Computed values

r2SCAN+rVV10 gives RuO4 adsorbed on a full inhibitor layer of ethanethiol (bound by EtSH → C2H5S* + ½ H2; 6.1 per nm²), less one molecule per cell, on pristine Cu(111) (cell footprint 1.48 nm²) (remark: the inhibitors move aside, over an unknown barrier) a closest O···Cu contact, O of the molecule to Cu of the surface of 1.90 angstrom, a precursor Ru height relative to the top of the undisturbed layer (highest heavy atom) of -1.5 angstrom and a net molecular charge in the adsorbed state (Bader partitioning) of -1.48 e.